DFT results

BiAlSb2S6 in R3m by r²SCAN+D3(BJ) → density 4.829 g/cm³, mean distance to the nearest neighbour 2.623 Å, lattice constant a 3.800 Å, lattice constant c 55.41 Å, mean distance from the Al site to its 6 nearest neighbours 2.542 Å
MgZn3S4 in C2/m by HSE06 hybrid DFT → density 4.338 g/cm³, mean distance to the nearest neighbour 2.514 Å, lattice constant a 11.99 Å, lattice constant b 3.619 Å, lattice constant c 6.253 Å, β of the conventional cell 100.2 °
tetragonal BaOSnSr2 in P4/mmm, #123 by r2SCAN meta-GGA → density 5.089 g/cm³, mean distance to the nearest neighbour 2.840 Å, lattice constant a 5.221 Å, lattice constant c 5.354 Å, mean distance from Ba to its 2 nearest neighbours 2.677 Å, mean distance from Sr to its 2 nearest neighbours 2.610 Å
hexagonal MoN2V in P-6, #174 by GGA-PBEsol → density 7.951 g/cm³, mean distance to the nearest neighbour 2.086 Å, lattice constant a 4.827 Å, lattice constant c 5.431 Å, mean distance from the Mo site to its 6 nearest neighbours 2.128 Å